First-principles data

| Compound | Symmetry | Case | Functional | Remark | Result |
|---|---|---|---|---|---|
| amorphous In2O3 | - | O atom (of a hydroxyl; neighbours In at 2.22 Å (which has 6 O), In at 2.25 Å (6 O), In at 2.27 Å (6 O); H at 0.985 Å; 0.98 Å from the defect) at interstitial H (charge +1; as a hydroxyl; nearest metals In at 2.4 Å, In at 2.7 Å, In at 2.8 Å, In at 2.9 Å and In at 3.7 Å), 1 eV broadening, energy scale calibrated to ZnO's measured peak | r2SCAN with half a core hole | not checked against measurements; a learned potential made the glass | O K-edge absorption cross section at the 1st of 2 peaks 0.97 Mb; O K-edge XANES peak height (absolute cross section, 2nd of 2 peaks) 1.05 Mb |
| substitutional Ga on an Hf site near the amorphous HfO2/amorphous In3GaZn2O8 interface | - | a-HfO2 side, 0.7 Å from interface 2, site with 8 O nearest neighbors | hybrid DFT (HSE06) | one site in one model; this method missed its lab check; includes rebonding | vertical CTL (0 → -1) referenced to the VBM of a-In3GaZn2O8 2.82 eV; relaxation energy after the vertical transition from charge 0 to -1 1.74 eV; vertical CTL (-1 → 0) referenced to the VBM of a-In3GaZn2O8 0.20 eV; relaxation energy after the vertical transition from charge -1 to 0 0.88 eV; configuration coordinate displacement ΔQ for the 0/-1 transition 6.6 amu^½ Å |
| bare Ru(0001) | - | band of the skeletal bend at C bonded to Ni, O and Ru (mixed with the skeletal bend at Ni bonded to three C and three Ru; the lower in wavenumber of 2 such; one mode per cell) at the reacting site after the step Ni(CO)4 → Ni(CO)3* + CO*, 1.0 nm² cell | DFT (PBEsol) | such values missed their lab check in r2SCAN+rVV10; the product may have lower forms | ν̃_harm 313 cm^-1 |
| Co diffusion along the Σ5 (310)[001] symmetric tilt grain boundary in bcc Nb | - | - | DFT (r2SCAN) | this method missed its lab check | energy barrier for migration along [001] of the pair formed by Co on a Nb site and a Nb vacancy 1.58 eV; energy barrier for migration along [1-30] of the pair formed by Co on a Nb site and a Nb vacancy 1.58 eV |
| H_i near the a-HfO2/1L-WSe2 interface | - | 5.3 Å into the amorphous HfO2 from interface 1, bonded to 1 O at charge +1, bonded to 3 Hf at charge -1, Fermi level at the VBM of monolayer WSe2, against H2 molecules | r2SCAN+rVV10 | one site in one model; its depth differs with its charge; not checked against measurements | E^f (q = +1) -0.38 eV |
| an extra In atom in amorphous La2Si2O7 | - | charge +3, Fermi level at mid-gap, mean over cells' lowest sites | DFT (r2SCAN) | not checked against measurements; a learned potential made the glass | formation energy in the In-rich limit (bulk In reference) 1.00 eV; solution energy relative to a free In atom -1.39 eV |
| SiH2I2* → SiH2I* + I* over Si-terminated CoSi2(111) in the presence of 3.4 acetylacetonate (acac) per nm² | - | 1.49 nm² cell, acac: acetylacetonate | optB88-vdW//rev-vdW-DF2 | the same calculation in rev-vdW-DF2 missed its lab check on clean surfaces' barriers; the layer has a lower arrangement that the search missed; the surface itself rearranges; counts from the reactant's rearranged layer; the top may be too high, as its layer is in a higher form than the reactant's; the barrier may be too low, as DFT didn't follow the whole path; a lower path may have been missed | saddle-point energy with respect to the gaseous reactant -0.07 eV |
| amorphous InGaZnO4 loaded with 7.7 nm⁻² HF, starting from the bare surface | - | recoil ejection of InF from the surface, outward normal recoil of the entire InF group, E = 8.361 eV (3 In-O + 2 In-F bonds to the substrate, In depth 1.80 Å from the topmost atom), 1.16 nm² lateral cell, 0 K, 1 trajectory | r2SCAN molecular dynamics | may be off, as the trajectory didn't conserve energy well; a learned potential made the glass | emission angle θ with respect to the surface normal as the InF2(OH) comes clear 19 deg; E_∥ of InF2(OH) as it clears the surface 0.04 eV; internal (rotational + vibrational) kinetic energy of the ejected InF2(OH) as it comes clear 0.96 eV; slab kinetic energy as InF2(OH) clears the surface 1.08 eV; maximum substrate atom displacement at the moment of InF2(OH) escape 2.27 Å |
| (0001)-oriented beta-Si3N4 with surface concentrations of 6.0 NH2/nm2 and 6.0 NH/nm2 | - | reaction N-H* + N-Zr(NMe2)3* → (N)2Zr(NMe2)2* + HNMe2 (later ligand exchange; following N-H* + Zr(NMe2)4 → N-Zr(NMe2)3* + HNMe2; the grafted Zr is bonded to one NH and one NH2 of the surface), 1.50 nm² supercell | RPBE//r2SCAN+rVV10 | r2SCAN+rVV10 missed its lab check on barriers; may be largely strain | barrier height ΔE‡ 0.78 eV; activation barrier for the reverse reaction, starting from the adsorbed products 0.69 eV; overall energy barrier including desorption (largest rise from any state to a subsequent one) 0.78 eV |
| α-cristobalite SiO2(101) with 4.9 Q³ silanols/nm² | - | O atom (in C2H7O3Si; bonded to O and Si) of the adsorbed product of the step O-SiHMe2* + O3 → O-SiMe2(OOOH)* (earlier: SiH2Me2 binds at O-H and loses H as H2), at a coverage of 0.61/nm² | HSE06 ΔSCF on r2SCAN+rVV10 geometries | not checked against measurements; the product may have lower forms | ΔBE(O 1s) vs. O bonded to O in O3(g) -3.19 eV |
| clean Co(0001) | - | reaction AlMe2* → AlMe* + Me* (further dissociation; following AlMe3 → AlMe2* + Me*; the grafted Al is bonded to three Co of the surface), 0.84 nm² surface cell | r2SCAN+rVV10 | - | ΔE_ZPE for the forward barrier, measured from the beginning of the path 0.00 eV; zero-point vibrational contribution to the energy of reaction -0.01 eV |
| AlN | P63mc | cleavage on the (11-22) plane, wurtzite structure, a corrugated cut whose sides interlock by 0.31 Å, with Al outermost on one side and N on the other | DFT (r2SCAN) | this cut was chosen for its relaxed work, and a flat one may break fewer bonds | unrelaxed E_sep (opening δ = 1.05 Å) 5.033 J/m²; unrelaxed E_sep (opening δ = 1.4 Å) 6.563 J/m²; unrelaxed E_sep (opening δ = 1.9 Å) 7.956 J/m²; unrelaxed E_sep (opening δ = 2.6 Å) 8.630 J/m²; unrelaxed E_sep (opening δ = 3.6 Å) 8.820 J/m² |
| C-type Y2O3 | - | manganese at the yttrium position, 6-fold O-coordinated Y site, mean distance 2.28 Å, total magnetic moment 3 μB for q = +1 and 4 μB for q = 0 | DFT (r2SCAN) | the host also self-traps holes; such barriers missed their lab check, and real ones can be far lower | nonradiative hole capture barrier in the Marcus approximation, charge state 0 before capture 0.02 eV |
| zinc-blende ZnSe | F-43m | Al on Zn's site, charge +1 | r2SCAN + T-matrix | not checked against measurements; the defect's scattering is probably a little low; a charged defect's resonance can depend on the cell's size | lowest resonant phonon-scattering frequency, sharp or broad, from the scattering phase shifts 3.0 THz |
| SiO2/Si(110) | - | Si atom (bonded to 3 O at 1.62 to 1.65 Å and 1 Si at 2.43 Å; 1.4 Å from the defect's centre; 4.4 Å into the amorphous SiO2 from the interface) at an O vacancy (charge 0; 3.4 Å into the amorphous SiO2 from the interface) in a stack | r2SCAN ΔSCF on HSE06 geometries | atoms' shifts narrowly missed their lab check; one small model of the interface; the frozen core made Si's shifts 12% too large in test molecules; includes this model's interface dipole | Si 2p CLS vs. the average BE inside defect-free Si 3.28 eV |
| Si2CN4 | Aea2 | tungsten in an interstitial position | hybrid DFT (HSE06) | - | nearest-neighbour W–N distance, charge state +3 2.01 Å; nearest-neighbour W–N distance, charge state +2 1.98 Å; nearest-neighbour W–N distance, charge state +1 1.99 Å; nearest-neighbour W–N distance, charge state 0 2.03 Å; nearest-neighbour W–C distance, charge state -1 2.08 Å; nearest-neighbour W–C distance, charge state -3 2.08 Å |
| the gas-phase dissociation AsMe2(NEtMe) → AsMe2 + NEtMe | - | - | PBE0-D3(BJ)//ωB97X-D3(BJ) | not checked against measurements | 0 K bond dissociation energy 2.27 eV |
| theta-Al2O3 | - | silicon at the aluminum position complexed with hydrogen in an interstitial position, charge +1, spin 1/2, on the Al site with 4 O at a mean 1.77 Å, about C1 symmetry, nucleus: Al with 6 O at 1.86 to 1.99 Å, 4.0 Å from the atom with the most spin | DD-PBE0 on HSE06 geometries | this charge is never the stable one; the isotropic part lacks core polarization | ²⁷Al isotropic hyperfine coupling constant 17.8 MHz; ²⁷Al dipolar hyperfine coupling b (A_∥ = a_iso + 2b) 1.55 MHz |
| Hf(N(CH3)2)2Cp(NH) adsorbed on Hf/N-terminated HfN(100) | - | - | rev-vdW-DF2 | - | shortest Hf-N distance (adsorbate Hf, surface N) 2.36 Å; shortest Hf(adsorbate)–Hf(surface) bond length 3.26 Å; shortest N-Hf distance (adsorbate N, surface Hf) 2.08 Å; max. Hf-N bond length (adsorbate) 2.45 Å; internal C-N bond length of the adsorbate 1.47 Å; max. Hf-C bond length (adsorbate) 2.60 Å |
| excess Li atom in non-crystalline Ru50Ti50 | - | initially placed in the largest voids and relaxed, averaged over sites | RPBE on r2SCAN geometries | the same calculation in r2SCAN missed its lab check; a learned potential made the glass; some hops don't start from their lowest state; single hops understate the barrier to diffusion | minimum single-hop barrier 0.73 eV |
| Ta2O5 (amorphous, 4.7 surface OH per nm²) | - | N atom (in C9H17N2Zr; bonded to 2 C and Zr; one of 2 alike) of the adsorbed product of the step O-H* + ZrCp(NMe2)3 → O-Zr(C5H5)(NMe2)2* + HNMe2, at a coverage of 0.79/nm² | r2SCAN+rVV10 | one small patch, and a learned potential made the glass; the surface is metastable, as it has a lower form; the product may have lower forms | min. N-C bond distance 1.44 Å; maximum bond distance r_max(N–C) 1.45 Å; bonded N–Zr distance 2.05 Å; height above the topmost non-hydrogen atom of the adsorbate-free surface 2.9 Å |
| Al2Pt | Fm-3m | yttrium at the aluminum position, Δμ_i ≤ 0 and vacancy E_f ≥ 0 as the only bounds on the rich limits, no limits from other compounds | RPBE on r2SCAN geometries | not checked against measurements; may not be converged with the cell's size | defect formation energy of dissolved Y, Pt-rich chemical potentials, bulk Y reference -0.83 eV; defect formation energy of dissolved Y, Al-rich chemical potentials, bulk Y reference 0.49 eV |
| ZrSiO4 | I4_1/amd | boron at the silicon position, Δμ_B = 0 eV, Δμ_Si = 0 eV, relative to the elemental phases | r2SCAN with HSE06 band edges + a polaron self-interaction correction | not checked against measurements | defect formation energy of the 0 charge state for E_F at the valence band edge 4.16 eV |
| a-GaZnO (Ga:Zn = 1:1) | - | Zn atom (with a share of the trapped electrons; neighbours O at 1.94 and 1.98 Å; nearest metal Zn at 2.58 Å; 2.56 Å from the defect) at an O vacancy holding one H (charge -1; as H on metal; the missing O was bonded to 1 Ga and 3 Zn; nearest metals Ga at 1.8 Å, Zn at 2.6 Å, Zn at 2.6 Å, Zn at 2.7 Å and Ga at 2.8 Å) | r2SCAN ΔSCF | not checked against measurements; a learned potential made the glass; metals trap two of the electrons; includes a lasting rearrangement of the glass; without the cell's charged background, about 0.2 eV higher per unit of positive charge | core-electron binding energy shift ΔCEBE of Zn 2p from the Zn mean in the defect-free film 0.60 eV |
| monoclinic HfO2 | P2_1/c | sulfur at the oxygen position complexed with silicon at the hafnium position, charge +1, spin 1/2, on the O site with 4 Hf at a mean 2.20 Å, about C1 symmetry, nucleus: O with 3 Hf at 2.04 to 2.14 Å, 5.04 Å from the atom with the most spin | r2SCAN on HSE06 geometries | this charge is never the stable one | ¹⁷O quadrupolar coupling constant C_Q 0.54 MHz; site spin magnetisation (Voronoi-cell integration) 0.022 electrons |
| Mo | Im-3m | ordered alloy with Ca on 1 of 16 Mo sites, neutral Mo15Ca supercell, space group Pm-3m, uniaxial tension along [100], transverse stresses relaxed | DFT (r2SCAN) | - | tensile Cauchy stress σ at a strain of 1% 3.38 GPa; tensile Cauchy stress σ at a strain of 2.5% 8.06 GPa; tensile Cauchy stress σ at a strain of 5% 14.8 GPa; tensile Cauchy stress σ at a strain of 7.5% 20.1 GPa; tensile Cauchy stress σ at a strain of 10% 23.9 GPa; tensile Cauchy stress σ at a strain of 12.5% 25.7 GPa |
| PSG with a cation fraction P/(P + Si) of 1/9 (model Si32P4O74) | - | reaction Si-O + H2S → Si-SH + H-O of one molecule with one Si-O bond, attack at the Si of one SiO4 unit, 1.62 Å bond taken as typical, leaving O shared by 2 Si with a bridging angle of 148° | r2SCAN on r2SCAN+rVV10 geometries | the same calculation in r2SCAN+rVV10 missed its lab check on reaction energies; the glass is a bond-switching model | net reaction energy E_rxn (reference: molecule in vacuum and empty glass matrix, negative values favorable) 1.72 eV |
| the reaction NH3* + O* → NH2* + OH* on Al-terminated D023-ZrAl3(110) | - | - | RPBE//rev-vdW-DF2 | the barrier may be too low, as DFT didn't follow the whole path | energy barrier measured from the isolated adsorbed reactants 0.74 eV |
| Si vacancy with added H near the interface of HfO2/SiO2 on Si(001) | - | 3.0 Å into the silicon from its upper (001) interface with SiO2 (interface 1) | TASK | one site in one model; the same calculation in HSE06 missed its lab check | trap energy E_T − E_V for the +1/0 transition, referenced to the Si valence band 0.00 eV; trap energy E_T − E_V for the 0/-1 transition, referenced to the Si valence band 0.60 eV |
| GaP (F-43m) with 6.25% of the Ga atoms replaced by Cd (1.5×10²¹ cm⁻³) | - | periodic dopants in charge state q = 0, undoped lattice parameters from r2SCAN, w/o SOC | LAK on r2SCAN geometries | the same calculation in HSE06 missed its lab check | m*_opt (holes) 0.541 m₀; unscreened free-carrier plasma energy 1.98 eV |
| Ge(100)-(2×1):H with one H per dimer atom | - | etch step (*Ge)GeI3 → *GeI + GeI2(g) (GeI2 leaving; once the site has reacted with 2 HI), 1.28 nm² surface cell | transition-state theory on HSE06-D3(BJ)//r2SCAN+rVV10 with a ωB97M-V cluster correction | r2SCAN+rVV10 missed its lab check on barriers; the products lie above the transition state | lg(k/s⁻¹) for surmounting the energy barrier at 25 °C 2.8; lg(k/s⁻¹) for surmounting the energy barrier at 250 °C 7.2; lg(k/s⁻¹) for surmounting the energy barrier at 600 °C 9.5 |
| the gas-phase protolysis Al(CH3)3 + (CH3)2NNH2 → Al(CH3N(CH3)NH)(CH3)2 + CH4 | - | - | ωB97M-V//ωB97X-D3(BJ) | this method missed its lab check on activation energies | enthalpy of activation at 298 K (singlet pathway, from separated reactants) 10.9 kJ/mol |